Calculated properties

1. ReW2TaSe8 (Pmm2), [001] axis strained uniaxially by -0.8%: PBE+D3(BJ) lattice constant a 3.337 Å, lattice constant b 12.46 Å, lattice constant c 5.685 Å, density 9.602 g/cm³, mean distance to the nearest neighbour 2.533 Å, shortest distance from Se to its first shell of neighbours 2.513 Å
2. ordered GeTe$_{0.5}$Se$_{0.5}$ (Pmc2$_1$), -2.4% [100] uniaxial strain: rev-vdW-DF2 longest distance from Te to its first shell of neighbours 2.828 Å, mean transverse strain 1.009 %
3. ordered Zr$_{0.5}$Ti$_{0.5}$Si$_{0.5}$Ge$_{0.5}$ (Pm), pressure: 8 GPa: PBEsol density of states within about 0.2 eV of the Fermi level 0.498 states/eV per atom
4. Ti2CSn MAX phase (P63/mmc): r2SCAN volume 14.9 Å³ per atom
5. ordered Hf$_{0.5}$Zr$_{0.5}$SnSe$_4$, isolated sheet: LDA ionization potential 6.08 eV
6. colquiriite-type CaCrF$_6$Li, +4.5% shear deformation between [1$\bar{1}$00] and [0001]: PBEsol+U net magnetic moment 0.33 μB per atom
7. ordered In$_{0.4}$Al$_{0.6}$P$_{0.6}$As$_{0.4}$ (R3m), (0001) plane strained biaxially by +1.6%: PBEsol hole mass (harmonic mean over directions) 0.228 m_e, energy relative to the unstrained cell 5.543 meV/atom, mean in-plane stress, positive in tension 2.349 GPa
8. PbGePBr (Pmn21), -1% biaxial strain in the (010) plane: rev-vdW-DF2 volume 25.3 Å³ per atom